Calculated properties

PBE run on Al5 As2 Ga1 N4 [P3m1, no. 156], V_N^{0} (site 3 of 4), 36-atom cell finished: mean outward displacement of first-shell atoms from the defect site = -0.216 angstrom, greatest distance moved by any host atom = 0.716 angstrom
r²SCAN run on Cd1 O3 Sn1 [R32, no. 155], V_O^{0} (4-fold site), 30-atom cell finished: mean outward displacement of first-shell atoms from the defect site = -0.171 angstrom, greatest distance moved by any host atom = 0.458 angstrom